Computed values

- Ag solute at the Σ3 (112)[1-10] STGB in fcc Ir, 0.72 nm² per solute atom: RPBE (remark: the same calculation in r2SCAN missed its lab check) segregation energy from a substitutional site in bulk Ir (negative if bound) (most stable site) -0.44 eV